Simulation summary

HSE run on rhombohedral Sr3Be3Sb2AsH3 [R3] finished: conduction-band effective mass = 0.47 m0
HISS run on tetragonal Ti4MoPd3 [P4/mmm] finished: average volume per atom = 15.6 Å^3/atom